With AMSET (on r2SCAN's bands), we obtain for AlAuS2 (R-3m) a μn (photodiode) of 362.9 cm2/V·s and a μh (photodiode) of 75.7 cm2/V·s. Calculations on As2S2O9 (P2_1/c) with AMSET (on r2SCAN's bands) yield a μn (photodiode) of 1.6 cm2/V·s and a μh (photodiode) of 0.6 cm2/V·s. Calculations on monoclinic ScOF (P21/c) with AMSET (on r2SCAN's bands) yield a μn (photodiode) of 5.9 cm2/V·s and a μh (photodiode) of 12.1 cm2/V·s. With AMSET (on HSE06's bands), we obtain for In2HgS4 thiospinel (wavelength: 355, thickness: 2000, diameter: 50, bias: 3, gap: HSE06, bands: hse06) a μn (photodiode) of 336.9 cm2/V·s and a μh (photodiode) of 10.5 cm2/V·s. Calculations on Zr3GeO8 (I-42m) with AMSET (on r2SCAN's bands) yield a μn (photodiode) of 11.6 cm2/V·s and a μh (photodiode) of 4.9 cm2/V·s. Calculations on SrO2H2 (Pnma) with AMSET (on r2SCAN's bands) yield a μn (photodiode) of 33.5 cm2/V·s and a μh (photodiode) of 2.0 cm2/V·s. Calculations on In2Cs4S5 (P-1) with AMSET (on r2SCAN's bands) yield a μn (photodiode) of 15.9 cm2/V·s and a μh (photodiode) of 0.2 cm2/V·s. With AMSET (on r2SCAN's bands), we obtain for Sm2Si2O7 (P2_1/c) a μn (photodiode) of 3.0 cm2/V·s and a μh (photodiode) of 1.5 cm2/V·s. Calculations on Sb2S3 (P2_1/c) with AMSET (on r2SCAN's bands) yield a μn (photodiode) of 20.6 cm2/V·s and a μh (photodiode) of 18.5 cm2/V·s. With AMSET (on r2SCAN's bands), we obtain for As2P3Se9 (P2_1/c) a μn (photodiode) of 2.4 cm2/V·s and a μh (photodiode) of 2.3 cm2/V·s. Calculations on SnS2 (I-42d) with AMSET (on r2SCAN's bands) yield a μn (photodiode) of 42.0 cm2/V·s and a μh (photodiode) of 4.4 cm2/V·s. Calculations on Hg2CsBr4 (P1) with AMSET (on r2SCAN's bands) yield a μn (photodiode) of 5.4 cm2/V·s and a μh (photodiode) of 0.6 cm2/V·s.